DFT results

The band of the symmetric Si-Cl stretch of Cl bonded to Si (one mode per cell) at the reacting site after the step SiHCl3(g) → SiHCl2* + Cl* (at two bonded surface atoms (bare Ge and bare Ge)) on otherwise hydrogen-terminated Si(110) surface (1.3 nm² per periodic cell) was studied in rev-vdW-DF2 (remark: not checked against measurements; the product may have lower forms), where its infrared intensity per cell for polarization perpendicular to the surface equals 37 km/mol.